First-principles data

[WC] GaAlB2P4 (space group Amm2) (remark: doubtful: it includes the strain energy of another functional's geometry): E_form = -0.22 eV atom⁻¹
[PBEsol] CuYS2 (space group Pnma): E_form = -1.39 eV atom⁻¹
[r2SCAN] rhombohedral BeCd4SeTe4 (space group R3m, no. 160): E_form = -0.53 eV atom⁻¹
[LDA] hexagonal Ti4C2GeAl (space group P-6m2, no. 187) (remark: doubtful: it includes the strain energy of another functional's geometry): E_form = -0.84 eV atom⁻¹
[PET-OMat-S (machine-learned potential)] Al2CS (space group P-4m2): E_form = -0.55 eV atom⁻¹
[PET-MAD-S 1.6 (machine-learned potential)] Mo6IrAl (space group P4/mmm): E_form = -0.05 eV atom⁻¹
[SevenNet-0 (machine-learned potential)] orthorhombic LiInSSe (space group I2_12_12_1, no. 24): E_form = -0.91 eV atom⁻¹
[r2SCAN+D3(BJ)] orthorhombic CuRhF4 (space group Cmmm, no. 65): E_form = -1.58 eV atom⁻¹
[r2SCAN] Ti3ZnAl3Si2 (space group P-62m): E_form = -0.44 eV atom⁻¹
[optB88-vdW] rhombohedral SrPt2Al (space group R-3m, no. 166): E_form = -0.97 eV atom⁻¹
[PBEsol] cubic SbRh3 (space group Pm-3m, no. 221): E_form = -0.26 eV atom⁻¹
[r2SCAN+SOC] monoclinic Cu2ZnGeTe3S (space group Cm, no. 8) (remark: doubtful: it includes the strain energy of another functional's geometry): E_form = -0.28 eV atom⁻¹
[PBEsol] rhombohedral CsKIn2Cl6 (space group R3, no. 146): E_form = -1.48 eV atom⁻¹
[r2SCAN+rVV10] monoclinic K2Pb2S3 (space group C2/m, no. 12): E_form = -0.96 eV atom⁻¹
[r2SCAN] LaRu2Ga2 (space group I4/mmm): E_form = -0.48 eV atom⁻¹
[RPA@r2SCAN] Sb3Se2 (space group R-3m): E_form = -0.09 eV atom⁻¹
[PBEsol] hexagonal ScVB4 (space group P6/mmm, no. 191): E_form = -0.89 eV atom⁻¹
[optPBE-vdW] orthorhombic LaMgZn2 (space group Amm2, no. 38): E_form = -0.23 eV atom⁻¹
[PET-OMat-S (machine-learned potential)] Ga5PSb4 (space group R3m): E_form = -0.15 eV atom⁻¹
[OFR2] rhombohedral V2GaC (space group R3m, no. 160) (remark: doubtful: it includes the strain energy of another functional's geometry): E_form = -0.58 eV atom⁻¹
[PBEsol] orthorhombic NbPt (space group Amm2, no. 38): E_form = -0.51 eV atom⁻¹
[PBEsol] tetragonal V2MoIr (space group P4/mmm, no. 123): E_form = -0.32 eV atom⁻¹
[MACE-MPA-0 (machine-learned potential)] monoclinic AlGa3S2Se4 (space group Cm, no. 8): E_form = -0.68 eV atom⁻¹
[SevenNet-l3i5 (machine-learned potential)] V2MoCo9 (space group P-3m1): E_form = -0.15 eV atom⁻¹